When an O atom (neighbours Ga at 1.93 Å (which has 4 O), Ga at 1.94 Å (4 O), In at 2.33 Å (5 O), In at 2.41 Å (5 O); 2.8 Å from the defect) at an O vacancy (charge +2; the missing O was bonded to 3 Ga; nearest metals Ga at 1.7 Å, Ga at 2.3 Å, Ga at 2.3 Å, Ga at 3.4 Å and Ga at 3.6 Å) in amorphous In-Ga-Zn oxide (In:Ga:Zn = 1:4:1) is calculated with HSE06 on r²SCAN geometries (remark: such values missed their lab check; a learned potential made the glass; the sign means little, as η is near 1), the oxygen-17 quadrupolar coupling C_Q is 2.17 MHz and the asymmetry ηQ of the quadrupole coupling tensor is 0.97.
We ran HSE06 on r²SCAN geometries on an O atom (bonded to 2 In and 2 Zn; 3.25 Å from the defect) at interstitial H (charge -1; as a hydroxyl; nearest metals In at 2.6 Å, Zn at 2.6 Å, In at 2.6 Å, In at 2.9 Å and Zn at 2.9 Å) in amorphous oxide of In and Zn in the atomic ratio 1:1 (remark: such values missed their lab check; a learned potential made the glass; metals trap two of the electrons, and in HSE06 such forms are almost never as stable as charge +1; includes a lasting rearrangement of the glass) and found that its oxygen-17 quadrupolar coupling C_Q is -2.91 MHz.
When an O atom (bonded to 2 In and 1 Ga; 2.61 Å from the defect) at an O vacancy holding one H (charge +1; as H on metal; the missing O was bonded to 2 Ga; nearest metals Ga at 1.8 Å, Ga at 2.0 Å, Ga at 2.7 Å, In at 3.3 Å and In at 3.6 Å) in amorphous oxide of In and Ga in the atomic ratio 1:2 is calculated with LAK on r²SCAN geometries (remark: such values missed their lab check; a learned potential made the glass), the oxygen-17 quadrupolar coupling C_Q is 5.32 MHz.
When an O atom (bonded to 1 Ga and 3 Zn at 1.84 to 2.13 Å) in amorphous oxide of Ga and Zn in the atomic ratio 1:2 (undefected host, quenched structure no. 6) is calculated with LAK on r²SCAN geometries (remark: such values missed their lab check; a learned potential made the glass; the sign means little, as η is near 1), the oxygen-17 quadrupolar coupling C_Q is 2.06 MHz.
When an O atom (bonded to 2 Ga and 1 Zn; 3.20 Å from the defect) at interstitial H (charge +1; as a hydroxyl; nearest metals Zn at 2.3 Å, Ga at 2.4 Å, Ga at 2.9 Å, Zn at 3.0 Å and Ga at 3.1 Å) in amorphous Ga-Zn oxide (Ga:Zn = 2:1) is calculated with LAK on r²SCAN geometries (remark: such values missed their lab check; a learned potential made the glass; includes a lasting rearrangement of the glass), the oxygen-17 quadrupolar coupling C_Q is 4.90 MHz.
When an O atom (bonded to 3 Ga; 2.82 Å from the defect) at an O vacancy holding one H (charge +1; as H on metal; the missing O was bonded to 3 Ga; nearest metals Ga at 1.7 Å, Ga at 1.8 Å, Ga at 2.6 Å, Ga at 3.3 Å and Ga at 3.4 Å) in amorphous oxide of Ga and Zn in the atomic ratio 5:1 is calculated with LAK on r²SCAN geometries (remark: such values missed their lab check; a learned potential made the glass; includes a lasting rearrangement of the glass), the oxygen-17 quadrupolar coupling C_Q is 6.04 MHz.
When an O atom (bonded to 2 Ga and 1 Zn; 2.68 Å from the defect) at an O vacancy (charge 0; the missing O was bonded to 3 Ga; nearest metals Ga at 1.5 Å, Ga at 1.9 Å, Ga at 2.1 Å, Zn at 3.2 Å and Zn at 3.6 Å) in amorphous oxide of Ga and Zn in the atomic ratio 1:1 is calculated with LAK on r²SCAN geometries (remark: such values missed their lab check; a learned potential made the glass; includes a lasting rearrangement of the glass), the oxygen-17 quadrupolar coupling C_Q is 5.78 MHz.
When an O atom (bonded to 1 In, 1 Ga and 2 Zn; 3.95 Å from the defect) at interstitial H (charge +1; as a hydroxyl; nearest metals Zn at 2.4 Å, Zn at 2.4 Å, Zn at 2.6 Å, Ga at 2.8 Å and Zn at 2.8 Å) in amorphous In-Ga-Zn oxide (In:Ga:Zn = 1:3:6) is calculated with HSE06 on r²SCAN geometries (remark: such values missed their lab check; a learned potential made the glass; includes a lasting rearrangement of the glass), the oxygen-17 quadrupolar coupling C_Q is -4.52 MHz.
We ran LAK on r²SCAN geometries on an O atom (bonded to 1 In and 2 Ga; 3.08 Å from the defect) at an O vacancy holding one H (charge +1; as H on metal; the missing O was bonded to 1 In and 2 Ga; nearest metals Ga at 1.8 Å, In at 2.2 Å, Ga at 2.5 Å, Ga at 3.4 Å and Ga at 3.8 Å) in amorphous oxide with a metal composition of In:Ga:Zn = 2:3:1 (remark: such values missed their lab check; a learned potential made the glass) and found that its oxygen-17 quadrupolar coupling C_Q is 5.10 MHz.
We ran HSE06 on r²SCAN geometries on an O atom (bonded to 2 In, 1 Ga and 1 Zn; 3.06 Å from the defect) at an O vacancy holding one H (charge -1; as H on metal; the missing O was bonded to 2 In and 2 Zn; nearest metals Zn at 1.7 Å, In at 2.2 Å, Zn at 2.3 Å, In at 2.6 Å and Zn at 3.7 Å) in amorphous In-Ga-Zn oxide (In:Ga:Zn = 3:1:1) (remark: such values missed their lab check; a learned potential made the glass; it may ionize in a larger cell; metals trap two of the electrons, and in HSE06 such forms are almost never as stable as charge +1) and found that its oxygen-17 quadrupolar coupling C_Q is -1.06 MHz.
When an O atom (bonded to 3 In and 1 Ga at 2.07 to 2.35 Å) in amorphous oxide with a metal composition of In:Ga:Zn = 3:2:1 (undefected host, quenched structure no. 8) is calculated with r²SCAN with semicore states (remark: such values missed their lab check; a learned potential made the glass), the oxygen-17 quadrupolar coupling C_Q is -1.78 MHz.
We ran HSE06 on r²SCAN geometries on an O atom (bonded to 1 Ga and 2 Zn; 2.70 Å from the defect) at an O vacancy (charge +2; the missing O was bonded to 1 In and 2 Ga; nearest metals Ga at 2.0 Å, In at 2.6 Å, Zn at 2.8 Å, Ga at 2.8 Å and Ga at 3.2 Å) in low-density amorphous structure of InGaZnO4 at 5.24 grams per cubic centimetre (remark: such values missed their lab check; a learned potential made the glass; includes a lasting rearrangement of the glass) and found that its oxygen-17 quadrupolar coupling C_Q is 5.40 MHz.